TaC (space group Fm-3m, #225), Os_{i} migration / r2SCAN meta-GGA (remark: not checked against measurements) / migration barrier in all three dimensions 1.32 eV / dissolution energy of Os at the rate-limiting saddle point (reference: bulk osmium) 11.43 eV
Ni3Si (space group Pm-3m, #221), Be_{i} migration / r2SCAN meta-GGA (remark: not checked against measurements) / migration energy in the (001) plane 0.75 eV / migration barrier in all three dimensions 0.80 eV / dissolution energy of Be at the rate-limiting saddle point (reference: bulk beryllium) 3.11 eV
ZrSi2 (space group Cmcm, #63), vacancy-mediated migration of copper, Si-site substitution with a V_Si partner, c < a < b setting / r2SCAN meta-GGA (remark: not checked against measurements; activation energies built on it missed their lab check) / migration barrier Em (∥ [001]) 1.11 eV / upper-bound migration barrier for diffusion in the (010) plane 1.16 eV / upper bound on the barrier to 3D long-range migration, Em 1.72 eV / energy of the highest solute–vacancy exchange transition state above the lowest-energy solute–vacancy pair 1.11 eV
Nb4N3 (space group I4/mmm), Ir migration by the interstitial mechanism / optB86b-vdW on r2SCAN geometries (remark: not checked against measurements) / migration energy in the (001) plane 3.34 eV / upper bound on the barrier to 3D long-range migration, Em 4.13 eV / dissolution energy of Ir at the rate-limiting saddle point (reference: bulk iridium) 7.81 eV
TiSi2 (space group Cmcm, #63), Al_{i} migration, setting with a shortest and b longest / RPBE on r2SCAN geometries (remark: not checked against measurements) / migration energy in the (010) plane 1.00 eV / migration barrier in all three dimensions 1.79 eV / dissolution energy of Al at the rate-limiting saddle point (reference: bulk aluminum) 5.01 eV
OsAl (space group Pm-3m), Na migration by the vacancy mechanism, on Os's site, paired with a vacancy of Os / RPBE on r2SCAN geometries (remark: not checked against measurements; an upper bound; activation energies built on it missed their lab check) / migration barrier in all three dimensions 2.82 eV / energy of the highest solute–vacancy exchange transition state above the lowest-energy solute–vacancy pair 0.75 eV
WC-type TaN, tantalum-vacancy-assisted migration of tantalum-site molybdenum, path: the lowest for long-range travel within one plane / r2SCAN meta-GGA (remark: not checked against measurements) / migration barrier 3.73 eV
Ti2N (space group P4_2/mnm, #136), vacancy-mediated migration of gallium, occupying the Ti lattice site, associated with a missing Ti atom / PBEsol on r2SCAN geometries (remark: not checked against measurements; activation energies built on it missed their lab check) / migration barrier Em (∥ [001]) 2.31 eV / upper bound on the barrier to 3D long-range migration, Em 2.42 eV / energy of the highest solute–vacancy exchange transition state above the lowest-energy solute–vacancy pair 2.31 eV